## monoclinic V3W6Cr2(110) slab (#12), 12.7 Å film
r2SCAN results
WF: 4.6 eV

## monoclinic dibarium silicate (#11)
HSE06 results
calculated min. direct gap: 6.013 eV

## orthorhombic CaMg2Ir(100) slab (#63), 10.6 Å film
PBEsol results
WF: 3.4 eV

## CuGeO3 (P21/c), (010) surface, 13.5 Å film
HSE06 results
E_vac − E_CBM: 5.0 eV